Simulation summary

Within PBE, the (110) surface plane of Cu (film 7.5 angstroms in thickness) is found to have a density of states N(E) averaged over approximately EF ± 0.2 eV of 0.327 states/eV per atom.
Within optB88-vdW, a sheet of WSTe (space group Pm) (2 layers) is found to have a density of states N(E) averaged over approximately EF ± 0.2 eV of 0.257 states/eV per atom.
AuPb2Sn2 (space group Aea2) was studied in PBEsol, where its density of states N(E) averaged over approximately EF ± 0.2 eV equals 0.460 states/eV per atom.
The (001) surface of MnGe (space group P213) (9.5 Å film) was studied in PBE, where its density of states N(E) averaged over approximately EF ± 0.2 eV equals 0.686 states/eV per atom, its spin polarization around the Fermi energy equals -15.77 % and its maximum site-projected spin moment equals 3.077 μ_B.